DFT results

compound & space group & case & functional & remark & result & experimental value \\
\hline
Mn2CoGa & P4mm & on the lattice of Mn2CoAl & HSE06 & doubtful: it relaxed to a cell whose proportions differ from the given one's by over 8%; without LO-TO splitting & highest Γ-point phonon frequency 239 cm-1 & - \\
monoclinic I$_6$MgPb$_2$ & C2/m & -3% uniaxial strain along [010] & HSE06+D3(BJ) & - & calculated electronic band gap 3.03 eV & - \\
trigonal Mg$_2$Se$_3$Te$_3$Zn$_4$ & P3m1 & - & PET-OMAD-S (machine-learned potential) & - & K$_0$ 49 GPa & - \\
orthorhombic AlGaN$_2$ & Pmmn & at 4 GPa & r2SCAN & - & mean atomic volume 8.7 Å3/atom & - \\
monoclinic Hg$_4$SSe$_2$Te & Pm & on the lattice of Cd4Se2STe & PBEsol & - & calculated electronic band gap 0.00 eV & - \\
tetragonal Ge$_2$HfO$_8$Zr & I$\bar{4}$m2 & -3% biaxial strain in the (100) plane & PBEsol & - & low-frequency dielectric constant 13.5 & - \\
K2GaF5 & P4/mmm & on the lattice of K2AlF5 & HSE06 & - & calculated electronic band gap 8.21 eV & - \\
Ag4Sn2Se3STe2 & P1 & - & r2SCANh & - & ΔH$_{mix}$ relative to Ag$_2$SnSe$_2$Te (Cmc21) and Ag$_2$SnS$_2$Te (Cmc21) -0.060 meV atom⁻¹ & - \\
Co2Sn2Si & P-3m1 & - & MACE-MPA-0 (machine-learned potential) & - & ΔH$_f$ -0.14 eV atom⁻¹ & - \\
cubic CdZn$_2$Zr & F$\bar{4}$3m & - & PET-OMAD-S (machine-learned potential) & - & wavenumber of the lowest-lying optical phonon at the Brillouin zone centre (negative if imaginary) 122.1 cm-1 & - \\
Sc3VN4 & Cmmm & - & PBEsol+SOC & - & net magnetization 0.11 Bohr magnetons per atom & - \\
AlB2-type B$_2$Mn & - & +1.5% uniaxial strain along [1-100] & MS2 & - & net magnetization 0.00 Bohr magnetons per atom & unstrained B2Mn (P6/mmm): saturation moment per atom 0.19 μB (per Mn atom, corrected for Mn3B4 impurity) \\
rhombohedral CuMgSrZn & R3m & - & AM05 & - & ΔH$_f$ -0.06 eV atom⁻¹ & - \\
Bi2O2Se & I4/mmm & +1.5% uniaxial strain along [001] & r2SCAN & without LO-TO splitting & highest Γ-point phonon frequency 435 cm-1 & - \\
trigonal Al$_4$In$_2$N$_3$P$_3$ & P3m1 & - & PBEsol & - & single-crystal elastic constant C44 38.76 GPa; Poisson's ratio ν$_H$ in the Hill approximation 0.314; empirically estimated Vickers hardness 6.912 GPa; polycrystalline longitudinal elastic wave velocity v$_l$ 6.587 km s⁻¹; transverse elastic wave velocity in the polycrystal 3.433 km s⁻¹; θ$_D$ from elastic constants 446.2 K & - \\
hexagonal Al$_3$Y$_2$Zn & P6$_3$/mmc & - & PBEsol & without LO-TO splitting & highest Γ-point phonon frequency 372 cm-1 & - \\